First-principles data

DD-RSH-CAM gives orthorhombic BaGa2O4 (barium gallate) in No. 40 a theoretical E_gap of 6.75 eV. revM06 gives BeCdZn2O4 in R3m a theoretical E_gap of 3.80 eV. hybrid DFT (HSE06) predicts that triclinic SnHfSiGeO7 in No. 1 (uniaxially strained by -3.6% along [001], zero transverse strain) has a theoretical E_gap of 4.10 eV. DFT (r2SCAN) predicts that CaMg2Sb2 in P-3m1 (+1.5% uniaxial strain along [11-20]) has a theoretical E_gap of 1.04 eV.